DFT results

1. perovskite cesium calcium chloride: r2SCAN+rVV10 magnetic moment per atom 0.00 Bohr magnetons per atom
2. Y2SbAs (space group P63/mmc, no. 194): r2SCAN+rVV10 magnetic moment per atom 0.00 Bohr magnetons per atom